Calculations on the MgCd3SeTe3 (11-20) surface [No. 156] (11.3 Å film) with HSE yield an average nearest-neighbour interatomic distance of 2.719 Å, a z_max − z_min of the slab's atomic positions of 9.690 Å and a minimum nearest-neighbour distance of 2.569 Å.